Calculated properties

mBEEF predicts that the Mg-Zn-Al compound Mg6ZnAl (C2/m) has an electronic DOS in a window of about ±0.4 eV centered on the Fermi energy of 0.373 states/eV per atom. DFT-PBEsol predicts that the (100) surface of Sr2Pd2Ga (Immm) (4.3 Å film) has a WF of 2.63 eV. optB88-vdW predicts that Al(i)^{×} in ordered In0.2Al0.8Sb (I-4m2) (calculated in a cell of 30 atoms) has a calculated widest band gap in the vicinity of the Fermi level of 0.272 eV and a calculated energy gap between occupied and unoccupied states of 0.000 eV. DFT-PBEsol predicts that the (10-10) surface of Al3AsSb2 (P63mc) (7.3 Å film) has an ionization potential of 4.88 eV. DFT-PBEsol gives the (11-20) surface of CoAuAgSn2 (P3m1) (4.3 Å film) a magnetic moment of 0.03 μ_B/atom. r²SCAN+D3(BJ) gives Pb(Sb) in stibioclaudetite (SbAsO3) (1 out of 8) a unit cell dimension a of 4.554 angstrom, a b lattice parameter of 12.97 angstrom, a length of lattice vector c of 6.766 angstrom, an average distance from the dopant site to its 3 nearest neighbors of 2.346 angstrom and a relative change in mean atomic volume of -0.801 %. DFT-PBEsol gives Au substituting for Ni in MgNiSi (P4/nmm) (1 in 8) an electronic DOS in a window of about ±0.4 eV centered on the Fermi energy of 0.492 states/eV per atom. DFT-PBEsol gives Sb(Se) in Gd5Se2O10Br3 (C2/m) (1 out of 4) a highest spin magnetic moment among all atomic sites of 6.862 μ_B.